Simulation summary

The reaction Mo(CO)6 → Mo(CO)5* + CO* at a full inhibitor layer of benzaldehyde (bound by benzaldehyde → C7H5O* + ½ H2; 2.0 per nm²), less one molecule per cell, on bare W(110) (1.48 nm² cell, gas at 10 Pa) was studied in transition-state theory on optB88-vdW//r2SCAN+rVV10 (remark: not checked against measurements; from a constrained structure, not a true saddle; with estimated vibrations), where its log10 of the net turnover frequency in s⁻¹ at 150 °C, neglecting competing reactions equals 4.2, its log10 of the net turnover frequency in s⁻¹ at 250 °C, neglecting competing reactions equals 4.0 and its log10 of the net turnover frequency in s⁻¹ at 350 °C, neglecting competing reactions equals 3.7.
Within r2SCAN ΔSCF, a random atom in amorphous InGaZnO4 of low density (4.75 g/cm³) (defect-free) (remark: not checked against measurements; a learned potential made the glass) is found to have a mean O 1s binding energy of the 4 sites bound to 1 In, 1 Ga and 2 Zn minus that of all O atoms in the defect-free film of 0.15 eV, a chemical shift of the O 1s binding energy with respect to its average in the defect-free film, averaged over the 4 O atoms bound to 1 In and 2 Zn of -0.41 eV, an average Zn 2p chemical shift from the mean zinc binding energy in the defect-free film (16 sites) of 0.00 eV, a Zn 2p core-level shift (CLS) from the mean Zn 2p BE of the defect-free film, minimum across 16 sites of -0.62 eV, a Zn 2p core-level binding energy shift relative to the Zn average in the defect-free film (maximum over 16 sites) of 0.75 eV and a 1σ scatter in ΔEB(Zn 2p) over 16 sites of 0.43 eV.
Within r2SCAN+rVV10, a Si atom (bonded to 2 H and 2 Cl) of intact adsorbed SiH2Cl2 on clean RuAl(110) slab (coverage 1.00 per nm²) (remark: at best metastable, as a reacted form is lower) is found to have a bond length d(Si-H) of 1.47 Å, a bond length d(Si-Cl) of 2.06 Å and a z − z(top heavy atom of the adsorbate-free surface) of 3.4 Å.
the gas-phase dissociative electron attachment e⁻ + Ir(thd)(CO) → Ir(CO)⁻ + thd (thd: 2,2,6,6-tetramethyl-3,5-heptanedionato) was studied in ωB97M-V//ωB97X-D3(BJ) (remark: not checked against measurements), where its thermochemical threshold Eth(0 K) equals 2.74 eV.
Within RPBE, tetragonal BaTiO3 (P4mm) (tetragonal perovskite structure, in tension along [001], other stresses relaxed) (remark: in r2SCAN the structure is unstable, or nearly so, even before it's strained) is found to have a true axial stress σt under 10% tensile strain of 0.92 GPa, a true axial stress σt under 12.5% tensile strain of 1.32 GPa, a true axial stress σt under 15% tensile strain of 1.83 GPa, a true axial stress σt under 17.5% tensile strain of 2.58 GPa, a true axial stress σt under 20% tensile strain of 3.45 GPa and a true axial stress σt under 22.5% tensile strain of 4.50 GPa.
Within harmonic transition-state theory on RPBE//rev-vdW-DF2, the dissociation of Ta(NH3)Br* into Ta(NH3)* and Br* on N-terminated ε-TaN(10-11) is found to have a log10 k_fwd (s⁻¹) at 200 °C of 9.7, a log10 k_fwd (s⁻¹) at 300 °C of 10.3, a log10 k_fwd (s⁻¹) at 400 °C of 10.7 and a log10 of the reverse rate coefficient in s⁻¹ per surface site at 300 °C, for unit coverages of the reacting species of 11.5.
Within LAK on r2SCAN geometries, a Zn atom (bonded to 4 O; 3.94 Å from the defect) at interstitial H (charge -1; as H on metal; nearest metals In at 1.8 Å, In at 1.9 Å, Zn at 2.2 Å, Zn at 2.9 Å and Zn at 3.2 Å) in In-Ga-Zn oxide (amorphous, 1:1:2 metal atomic ratio) (remark: such values missed their lab check; a learned potential made the glass; usually not the lowest form at this charge; includes a lasting rearrangement of the glass) is found to have a zinc-67 quadrupolar coupling C_Q of 17.9 MHz.
*CHCH2CH2C → *CCH2CH2C + *H over Ru(0001) was studied in optB88-vdW//rev-vdW-DF2 (remark: the same calculation in rev-vdW-DF2 missed its lab check), where its intrinsic activation energy of the surface step, from the adsorbed reactant equals 0.13 eV.
Within ωB97M-V without VV10//ωB97X-D3(BJ), gaseous SiH(OMe)3 (name: trimethoxysilane) is found to have a dipole moment of 1.32 D.
Within rev-vdW-DF2//r2SCAN+rVV10, the etch step (*O)3SiBr + HF(g) + H2O(g) → (*O)3SiF + HBr(g) + H2O(g) (HF replacing Br, with H2O as the proton's relay) on α-cristobalite SiO2(101) surface with 4.9 single silanols/nm² (1.63 nm² cell) (remark: r2SCAN+rVV10 missed its lab check on barriers; a higher saddle may lie on the way; a lower path may exist; the saddle covers only part of the step) is found to have an activation barrier relative to the adsorbed reactants of 1.31 eV, a saddle-point energy relative to the separated-reactant asymptote of 0.00 eV and an activation energy Ea of the reverse reaction from an intermediate of 1.36 eV.
SiI3CH2CHCH2 on the Ni/Si-terminated NiSi(010) surface (b < a < c setting) was studied in r2SCAN+rVV10//rev-vdW-DF2 (remark: the same calculation in rev-vdW-DF2 missed its lab check on binding energies), where its adsorption Gibbs free energy ΔG_ads(T, p) at T = 200 °C and p = 10 Pa, harmonic approximation equals -1.12 eV, its adsorption Gibbs free energy ΔG_ads(T, p) at T = 300 °C and p = 10 Pa, harmonic approximation equals -0.79 eV and its adsorption Gibbs free energy ΔG_ads(T, p) at T = 400 °C and p = 10 Pa, harmonic approximation equals -0.46 eV.
Within TASK, an N vacancy near the interface of Al2O3 on GaN(0001) (0.9 Å into the GaN from interface 2, the N face, (000-1), of GaN against Al2O3, at a site bonded to 1 Al + 3 Ga) (remark: one site in one model; the same calculation in HSE06 missed its lab check) is found to have an ε(+1/0) − E_VBM, GaN of 3.03 eV.
Within ωB97M-V/SMD//B3LYP-D4, the Si-O bond-breaking step in wet etching of Sn silicate by aqueous HF plus H3O⁺ (cluster model Si(OH)3-OSn(OH)3) (3 further explicit waters, etchant at 1 mol/L, its parts already together, associative path) (remark: this method missed its lab check; includes the metal's uptake of water; the metal may hold too few waters; forms with a further bridge, which can be much lower, were left out) is found to have a ΔG(separated reactants → reactant complex) at 25 °C of -70.2 kJ/mol, a Gibbs free energy difference ΔG at 25 °C of transition state 1 (Si-F formation accompanied by H transfer) with respect to the sum of the isolated reactants of -26.3 kJ/mol, a G(first intermediate, adduct) − G(separated reactants) at 25 °C of -39.5 kJ/mol, a ΔG‡ of TS2 (2 H transfers) measured from the separated reactants at 25 °C of -28.5 kJ/mol, a second-intermediate free energy referenced to the free reactants (adduct, 25 °C) of -59.8 kJ/mol and a TS3 free energy vs. free reactants (Si-O bond rupture, 25 °C) of -44.3 kJ/mol.
the gas-phase reaction SiH3OC(CF3)(CHC(CF3)(O)) → SiH2OC(CF3)(CHC(CF3)(O)) + H was studied in ωB97M(2)//PBE0-D3(BJ), where its reaction enthalpy ΔrH at T = 298 K equals 173.7 kJ/mol.
solid Zr(C8H8F3)2Cl2 (C8H8F3 has SMILES FC(F)(F)CC[c-]1cccc1) (molecular crystal, space group C2/c, 2 formula units per primitive cell) was studied in rev-vdW-DF2 (remark: this method missed its lab check on differences between like compounds; this functional's sublimation energies depend on the pseudopotentials), where its electronic sublimation energy (no vibrational corrections) equals 158.2 kJ/mol, its heat of sublimation at 298 K (approximated as static energy − 2RT) equals 153.2 kJ/mol, its cohesive energy of the crystal relative to unrelaxed molecules equals 168.3 kJ/mol and its negative of the intramolecular strain energy in the crystal equals -10.1 kJ/mol.
Within RPBE//rev-vdW-DF2, MoOF on N-precovered Mo(110) (7.1 N/nm²) (1.12 nm² cell) (remark: the same calculation in rev-vdW-DF2 missed its lab check on clean surfaces; the layer rearranges into a higher form than its reference, and a lower one may exist) is found to have an adsorption energy ΔE_ads (exothermic negative) of -3.75 eV and a ΔE_ads relative to the clean surface (positive = weaker adsorption) of 0.64 eV.
Within r2SCAN+rVV10//rev-vdW-DF2, CH3C overlayer on tetragonal WSi2(112) with Si termination (1.24 nm² cell) (remark: not checked against measurements; the surface itself rearranges) is found to have an adlayer formation energy per adsorbate at 5.6/nm², with gaseous CH4 and H2 as reference states of 1.83 eV, an adlayer formation energy per adsorbate at 6.4/nm², with gaseous CH4 and H2 as reference states of 1.90 eV, an adlayer formation energy per adsorbate at 8.0/nm², with gaseous CH4 and H2 as reference states of 2.05 eV and an adlayer formation energy per adsorbate at 8.8/nm², with gaseous CH4 and H2 as reference states of 2.20 eV.
Within HSE06 on r2SCAN geometries, an O atom (bonded to 2 In, 1 Ga and 1 Zn; 2.95 Å from the defect) at interstitial H (charge -1; as H on metal; nearest metals In at 1.8 Å, In at 1.9 Å, Ga at 2.8 Å, In at 3.4 Å and Ga at 3.5 Å) in In-Ga-Zn oxide (amorphous, 2:1:1 metal atomic ratio) (remark: such values missed their lab check; a learned potential made the glass; usually not the lowest form at this charge) is found to have a ¹⁷O quadrupole coupling constant (C_Q) of -2.10 MHz.
β-Ga2O3:Ce (C2/m, [Ce] = 9.5×10²⁰ cm⁻³, on 2.5% of Ga sites) (periodic array of neutral dopants, site beside 6 O, at the undoped r2SCAN lattice, no spin-orbit coupling) was studied in DFT (r2SCAN) (remark: not checked against measurements; dopant states pin the Fermi level, so the carrier count is an estimate), where its total spin moment per impurity equals 0.81 μB, its local magnetization on Ce equals 0.74 μB and its magnetic moment on the ligands of Ce equals -0.04 μB.
Within DFT (r2SCAN), 4H-SiC (P63mc) with As on 1.56% of the Si sites (7.6×10²⁰ cm⁻³) (periodic array of neutral dopants, site beside 4 C (quasi-cubic), at the undoped r2SCAN lattice, site symmetry 3m, no spin-orbit coupling) (remark: not checked against measurements; another form is close in energy, and other methods may prefer it) is found to have an EV(doped) − EV(undoped) with the host cores aligned of -0.024 eV, a VBM spectral weight of 99 %, an As character at the top of the valence band of 0.2 %, a doping-induced conduction band edge shift (aligned at the host cores) of -0.054 eV, an unfolded spectral weight of the conduction band minimum of 89 % and an As character of the CBM of 3.3 %.
Within hybrid DFT (HSE06), Ir on Al's site in alpha-Al2O3 (R-3c) (net spin 2 μB at charge +2 and 1 μB at charge +1) (remark: such values missed their lab check) is found to have an emission linewidth at 0 K for electron capture by the +2 charge state of 0.70 eV.
Within a collision-limit estimate on ωB97M(2)//PBE0-D3(BJ), the gas-phase reaction SiMe3(dmae) → SiMe3 + dmae (dmae: 2-dimethylaminoethoxo) (remark: not checked against measurements) is found to have a log10 of the upper limit to the high-pressure-limit rate constant (s⁻¹) at 200 °C of -34.3, a log10 of the upper limit to the high-pressure-limit rate constant (s⁻¹) at 300 °C of -24.7 and a log10 of the upper limit to the high-pressure-limit rate constant (s⁻¹) at 400 °C of -18.0.
a freestanding ZrO2 membrane with (001) faces and 6 cation layers, derived from the polar oIII polymorph (Pca2_1) (polar axis c, with 1 HF taken up on each face per 27 Å² cell, faces named by its polarization as cut) was studied in r2SCAN+rVV10 (remark: not checked against measurements; the film left that phase as it relaxed, and what it became depends on the search; rough, as the bare film leaves this phase), where its energy of adsorption on the initially bare film, per HF (negative when energetically favoured) equals -2.746 eV.
Within HSE06 ΔSCF on r2SCAN geometries, Al incorporated on the Hf sublattice in monoclinic HfZrO4 (Pc) (polar orthorhombic phase, Hf and Zr in alternate (001) planes, charge -1, atom: Hf with 7 O at 2.01 to 2.29 Å, 3.7 Å from the defect) (remark: such values missed their lab check, which had only other elements; the frozen core may make Hf's shifts 10 to 20% too large) is found to have an EB(Hf 4f) − EB(Hf 4f, perfect crystal) of -0.40 eV.
A loss peak (mostly the scissor of NH2 bonded to Si) in the infrared difference spectrum (after less before, reacting groups only, field normal to the surface, 20 cm-1 line width) of the step N-H* + Hf(MeCp)2Me(OMe) → N-Hf(MeCp)2(OMe)* + CH4 on NH2/NH-terminated β-Si3N4(0001) (6.0 NH2 nm⁻², 6.0 NH nm⁻²) (1.5 nm² cell) was studied in r2SCAN+rVV10 (remark: such values missed their lab check in r2SCAN+rVV10; the product may have lower forms), where its harmonic normal-mode frequency equals 1536 cm-1.
Within PBE0-D3(BJ)//ωB97X-D3(BJ), gaseous Au(PH3) (name: (phosphine)gold) (remark: not checked against measurements) is found to have an ionisation energy (vertical) of 6.70 eV, an adiabatic IP of 6.56 eV, an electron affinity (vertical) of 0.72 eV, an adiabatic EA of 1.39 eV and an anion vertical detachment energy of 2.13 eV.
the reactant complex of the gas-phase reaction Ru(C2H5)Cp(CO)2 + Si(OH)(OSiH3)3 → RuCp(OH)(CO)2 + Si(OSiH3)3(CH2CH3) (singlet; second reactant: a molecular model of a lone silanol; surface modeled: silica) was studied in ωB97M-V//ωB97X-D3(BJ) (remark: not checked against measurements), where its ΔH_298 with respect to the isolated reactants equals -29.1 kJ/mol.
Within HISS, V_O near the a-HfO2/a-InGaZnO4 interface (4.1 Å into the amorphous InGaZnO4 from interface 2, at a site bonded to 1 Ga + 3 In) (remark: one site in one model; a metastable level in HSE06; the glass itself may hold the carrier; the same calculation in HSE06 missed its lab check) is found to have a Fermi level above the amorphous InGaZnO4 VBM at which charge states +1 and 0 have equal formation energy of 3.18 eV.
[RhCl5(H2O)]2− in water (octahedral, singlet) was studied in ωB97M-V/SMD//B3LYP-D4 with 12 explicit outer waters, where its net IAO charge on the outer-sphere waters equals -0.32 e.
Within HSE06-D3(BJ)//r2SCAN+rVV10, the reaction MoO2Cl2 → MoO2Cl* + Cl* (dissociative adsorption) on bare hexagonal La2O3(0001) (1.20 nm² cell) (remark: not checked against measurements) is found to have an E_ads of the unreacted molecule (negative = bound) of -2.84 eV and a reaction energy from separated reactants to product of -3.54 eV.
An O atom (bonded to 3 In and 1 Zn at 1.86 to 2.33 Å) in In-Ga-Zn oxide (amorphous, 5:1:3 metal atomic ratio) (defect-free, quenched sample 3) was studied in HSE06 on r2SCAN geometries (remark: such values missed their lab check; a learned potential made the glass; the sign means little, as η is near 1), where its ¹⁷O quadrupole coupling constant (C_Q) equals -1.50 MHz.
Within DFT (PBEsol), Si substituting for Co at the coincidence interface of B20 CoSi(001) with bcc Ta(110) (one antisite atom per 1.15 nm², matched at 6:15 surface cells, rotated by 1°, Ta strained by 2.7% and -3.2%) (remark: the same calculation in r2SCAN missed its lab check; an idealized interface, with no sites tried inside the Ta; the interface was relaxed in a higher electronic state; the conductor would break within itself first) is found to have a Rice-Wang change in the work of separation per antisite atom, antisite on the Ta fracture surface (negative if embrittling) of 0.09 eV.